Ba2Sr8Mg (C2/m), (110) surface, 6.1 Å film
functional: r²SCAN+SOC
remark: doubtful: it includes the strain energy of another functional's geometry
surface energy: 0.42 J/m^2

tetragonal Al5Ni2Ti (I4/mmm, No. 139)
functional: MACE-MPA-0 (machine-learned potential)
volume: 13.8 A^3/atom